Computed values

According to r2SCAN, a (10-11) slab of KWO3 (space group P6_3/mmc) has a surface energy σ of 1.0 J/m2.